We ran DFT-PBE on RuV2NbO8 (C2/m) and found that its density is 5.524 g/cm³, its mean distance to the nearest neighbour is 1.945 Å, its lattice constant a is 9.416 Å, its lattice constant b is 5.714 Å, its lattice constant c is 4.737 Å and its β of the conventional cell is 90.83 °.